DFT results

Within RPBE + dilute-defect thermodynamics, Re$_{2}$Al [I4/mmm, tetragonal] (Al-rich by 0.2 at.%) (remark: the same calculation in r2SCAN missed its lab check on diffusion in compounds; the path's top is no true saddle, so the barrier is a little low) is found to have an effective activation energy of Re vacancy diffusion along the c axis at 300 °C (formation + migration) of 5.49 eV.